First-principles data

compound & space group & case & theory & remark & result & experimental value \\
\hline
Sr$_{2}$ZrSnO$_{6}$ & No. 123 & - & PBEsol & doubtful: it includes the strain energy of another functional's geometry & ΔE$_{f}$ -2.82 eV per atom & - \\
AuInSe$_{2}$ & - & 2D sheet & PBE & - & conduction band minimum below the vacuum level 4.46 eV & - \\
SnSb2Te4 & - & sheet & GLLB-SC & - & theoretical E$_{gap}$ 1.02 eV & - \\
h-BN & P63/mmc & started as P63/mmc & r²SCAN & doubtful: it includes the strain energy of another functional's geometry & ΔE relative to P-6m2 1.76 meV/atom & - \\
TaWMo2 & P2/m & +2% biaxial strain in the (001) plane & RPBE & - & V/N 17.0 A^3/atom & - \\
CuAu-ordered Ga$_{0.5}$Al$_{0.5}$N & - & - & PBE & - & ΔE$_{f}$ -0.89 eV per atom & - \\
ordered Sn$_{0.3}$Ge$_{0.4}$Si$_{0.3}$ & No. 8 & biaxially strained by -1% in the (001) plane & PBEsol & - & V/N 24.6 A^3/atom & - \\
cubic Cs$_{3}$AlF$_{6}$ & - & under uniaxial strain of +1% in the [110] direction, other dimensions fixed & PET-MAD-S 1.6 (machine-learned potential) & - & energy relative to the unstrained structure 0.320 meV/atom; tension-positive uniaxial stress 0.520 GPa & - \\
InGaSb2 & F-43m & - & PET-MAD-S 1.6 (machine-learned potential) & - & polycrystalline longitudinal elastic wave velocity v$_{l}$ 3.688 km s⁻¹; isotropic aggregate V$_{S}$ 2.065 km s⁻¹; Debye temperature from elastic constants 215.5 K & - \\
bcc Fe & - & relaxed from Fmmm & EAM (force field) & - & Hill-averaged shear modulus G$_{H}$ 80.08 GPa; aggregate Young's modulus Y (VRH) 209.0 GPa; elastic constant C$_{11}$ 241.2 GPa; elastic constant C$_{12}$ 147.2 GPa; elastic constant C$_{44}$ 114.4 GPa; total energy with respect to the body-centered cubic phase 0.00 meV/atom & shear modulus = 80.26 GPa (298 K), Young's modulus = 210 GPa (99% Fe), C11 = 233 GPa (single crystal, 293 K), C12 = 146.5 GPa (bcc), C44 = 112 GPa (α, single crystal, 293 K, ultrasonic) \\
BaBi$_{2}$ & No. 191 & in the BaSb$_{2}$ lattice & LAK & doubtful & mean magnitude of the group velocity on the Fermi surface 5.547 10⁵ m/s & - \\
NaSbTe$_{2}$ & No. 166 & +1.2% [0001] uniaxial strain & PBEsol & - & average lateral strain -0.299 % & - \\
GaAl$_{2}$As$_{3}$ & No. 44 & - & PET-OMAD-S (machine-learned potential) & - & ΔE$_{f}$ -0.39 eV per atom & - \\
FeB-type TiSi & No. 62 & under uniaxial strain of +3% in the [010] direction, other dimensions fixed & r²SCAN & doubtful & N(E) within ~0.2 eV of E$_{F}$ 0.281 states/eV per atom & - \\
TaRuIrCo & No. 47 & - & PBEsol & - & ΔE$_{f}$ -0.39 eV per atom & - \\
cubic LuCu$_{5}$ & - & biaxially strained by +2% in the (001) plane & LDA & - & N(E) within ~0.2 eV of E$_{F}$ 0.523 states/eV per atom & - \\